First-principles data

Crystal & Symmetry & Functional & Volume [Å³/atom] \\
\hline
Hf6Se5S & P-62m & PET-MAD-S 1.6 (machine-learned potential) & 18.8 \\
Nb3Pd & P4/mmm & BEEF-vdW & 17.5 \\
BeZnGeSiAs$_{4}$ & I$\bar{4}$, tetragonal & DFT-PBEsol & 20.5 \\
BaMgAu$_{2}$Sn & I$\bar{4}$m2, tetragonal & DFT-r2SCAN & 25.6 \\